{"compound": "ZnInGaO4 (indium gallium zinc oxide)", "space_group": "R3m, No. 160", "system": "lanthanum-for-gallium substitution (LaGa), BTE-RTA at 300 K, ordered configuration, neutral defect density 1 × 10^20 cm^-3", "method": "PBEsol (partly with r²SCAN force constants) + T-matrix and Boltzmann transport", "remark": "the same calculation in r2SCAN missed its lab check; the real, disordered material conducts heat much less well", "phonon mean-free-path threshold below which 50% of heat conduction occurs [nm]": 210}